First-principles data

We ran PBEsol on a C-for-N substitution (CN) (site 7 of 8) in tetragonal Cr₃Ti₅N₈ in P4mm, No. 99 (6.25% C doping) and found that its DOS within ~0.4 eV of E_F is 0.510 states/eV per atom, its spin polarization P close to the Fermi level is 14.96 %, its net spin magnetization integrated over the cell is 11.94 μ_B and its maximum site-projected spin moment is 1.971 μ_B.

We ran r2SCAN on tetragonal Ni₁₂Ti in I4/mmm, No. 139 and found that its DOS within ~0.4 eV of E_F is 1.285 states/eV per atom, its spin polarization P close to the Fermi level is -62.76 % and its maximum site-projected spin moment is 0.635 μ_B.

We ran PBEsol on a Fe-for-Ru substitution (FeRu) in cubic ZnCoRuTa in F4̄3m, No. 216 (1 out of 8) and found that its DOS within ~0.4 eV of E_F is 0.304 states/eV per atom.

When a neutral C vacancy (VC) in hexagonal Cr₂W₂CN₃ in P6̄m2, No. 187 (simulation box of 32 atoms) is calculated with HSE06, the DOS within ~0.4 eV of E_F is 0.376 states/eV per atom.

When La substituting for Ba in Ba4Fe3PbO12 in Im-3m (1 in 8) is calculated with PBEsol, the DOS within ~0.4 eV of E_F is 0.307 states/eV per atom, the net spin magnetization integrated over the cell is 22.57 μ_B and the maximum site-projected spin moment is 2.891 μ_B.

We ran HSE06 on a neutral N-on-As antisite (NAs) in orthorhombic AlIn₂N₂As in Imm2, No. 44 (simulation box of 30 atoms) and found that its DOS within ~0.4 eV of E_F is 0.033 states/eV per atom.

When a neutral O interstitial defect (Oᵢ) in orthorhombic InCu₂ in Cmcm, No. 63 (simulation box of 36 atoms) is calculated with LDA, the DOS within ~0.4 eV of E_F is 0.279 states/eV per atom.

When a neutral Ga-on-Sc antisite (14-fold site) in Sc3Rh4Ga in R-3m (32-atom cell) is calculated with PBEsol, the DOS within ~0.4 eV of E_F is 0.358 states/eV per atom.

When tetragonal W₇V in P4/mmm, No. 123 is calculated with r²SCAN+SOC, the DOS within ~0.4 eV of E_F is 0.368 states/eV per atom.

We ran HISS on a Zr-for-U substitution (ZrU) in cubic Laves phase Ir₂U (1 out of 8) and found that its DOS within ~0.4 eV of E_F is 0.690 states/eV per atom, its spin polarization P close to the Fermi level is 17.97 % and its maximum site-projected spin moment is 2.349 μ_B.

We ran BEEF-vdW on a neutral Al vacancy (site 3 of 3) in NbNi4Al5 in P4/mmm (40-atom cell) and found that its DOS within ~0.4 eV of E_F is 0.469 states/eV per atom.

When Ag substituting for Cu in LaNi4Cu in P-6m2 (1 in 6) is calculated with PBEsol, the DOS within ~0.4 eV of E_F is 1.005 states/eV per atom, the spin polarization P close to the Fermi level is -14.66 % and the maximum site-projected spin moment is 0.170 μ_B.

When tetragonal ZnNiIrTa in I4̄m2, No. 119 is calculated with HISS, the DOS within ~0.4 eV of E_F is 0.104 states/eV per atom.

We ran PBEsol on Pt5NiP in P4/mmm (remark: not the ground state; doubtful) and found that its DOS within ~0.4 eV of E_F is 1.176 states/eV per atom.

We ran TM on a neutral Se vacancy (VSe) (site 3 of 3) in hexagonal WTaSe₃Te in P6̄m2, No. 187 (simulation box of 36 atoms) and found that its DOS within ~0.4 eV of E_F is 0.479 states/eV per atom.

When a neutral B vacancy (VB) (site 2 of 2) in monoclinic InB₄Sb₅ in Cm, No. 8 (simulation box of 30 atoms) is calculated with PBEsol, the DOS within ~0.4 eV of E_F is 0.204 states/eV per atom.

We ran LDA on MnAsSe4 in P-1 and found that its DOS within ~0.4 eV of E_F is 0.402 states/eV per atom, its spin polarization P close to the Fermi level is 0.41 % and its maximum site-projected spin moment is 2.750 μ_B.

We ran r2SCAN on tetragonal ZrHf₄C₂N₃ in I4mm, No. 107 and found that its DOS within ~0.4 eV of E_F is 0.241 states/eV per atom.

When BaCuPd2O4 in Ama2 is calculated with LDA, the DOS within ~0.4 eV of E_F is 0.506 states/eV per atom.

When a neutral Mg vacancy (VMg) in hexagonal SnAg₃Mg₃ in P6₃/m, No. 176 (simulation box of 28 atoms) is calculated with HSE06, the DOS within ~0.4 eV of E_F is 0.254 states/eV per atom.

We ran optB88-vdW on a neutral La vacancy (VLa) in tetragonal NiIr₃La₂P₄ in P4̄m2, No. 115 (simulation box of 40 atoms) and found that its DOS within ~0.4 eV of E_F is 0.538 states/eV per atom.

We ran r2SCAN on a neutral Zn vacancy (VZn) (6-fold site) in monoclinic In₂Zn₃Ba₂ in C2/m, No. 12 (simulation box of 28 atoms) and found that its DOS within ~0.4 eV of E_F is 0.690 states/eV per atom.

We ran PBEsol on monoclinic Pt₄Ti₃ZrSi₄ in Pm, No. 6 and found that its DOS within ~0.4 eV of E_F is 0.409 states/eV per atom.

We ran optPBE-vdW on tetragonal NbTi₂HfN₄ in P4mm, No. 99 and found that its DOS within ~0.4 eV of E_F is 0.424 states/eV per atom.

We ran r2SCAN on tetragonal ZnFe₂MnN in P4/mmm, No. 123 and found that its DOS within ~0.4 eV of E_F is 0.510 states/eV per atom, its spin polarization P close to the Fermi level is -64.34 % and its maximum site-projected spin moment is 3.226 μ_B.

When an Au-for-Rh substitution (AuRh) in tetragonal Ni₂RhIr in I4̄m2, No. 119 (1 out of 9) is calculated with BEEF-vdW, the DOS within ~0.4 eV of E_F is 1.426 states/eV per atom.

When Pd7Cu2 in P-31m is calculated with r²SCAN+D3(BJ)-ATM, the DOS within ~0.4 eV of E_F is 1.253 states/eV per atom.

When a neutral Zr vacancy (VZr) in tetragonal Zn₃Zr₂Sc in P4/mmm, No. 123 (simulation box of 24 atoms) is calculated with vdW-DF-cx, the DOS within ~0.4 eV of E_F is 0.847 states/eV per atom.

When tetragonal AgRuLa₂C in P4/mmm, No. 123 is calculated with PBEsol, the DOS within ~0.4 eV of E_F is 0.537 states/eV per atom.

We ran r2SCAN on V2CuAu3 in Pm and found that its DOS within ~0.4 eV of E_F is 0.690 states/eV per atom, its spin polarization P close to the Fermi level is 51.94 % and its maximum site-projected spin moment is 1.910 μ_B.

When a neutral Cu vacancy (VCu) (site 1 of 2) in hexagonal InCu₆Au in P6̄m2, No. 187 (simulation box of 24 atoms) is calculated with SCAN+rVV10, the DOS within ~0.4 eV of E_F is 0.284 states/eV per atom.

We ran LDA on cubic InNb₃ in Pm3̄n, No. 223 and found that its DOS within ~0.4 eV of E_F is 1.348 states/eV per atom.